{"compound": "AlSb (F-43m) with Cd on 3.12% of the Al sites (5.4×10²⁰ cm⁻³)", "system": "periodic array of neutral dopants, at the undoped r2SCAN+rVV10 lattice, no spin-orbit coupling", "method": "LAK on r²SCAN geometries", "remark": "not checked against measurements", "energy of the conduction valley at L relative to the band edge (undoped host) [eV]": 0.216, "change on doping in the energy of the conduction valley at L relative to the band edge [eV]": 0.002, "energy of the conduction valley at Γ relative to the band edge (undoped host) [eV]": 0.706, "change on doping in the energy of the conduction valley at Γ relative to the band edge [eV]": 0.006}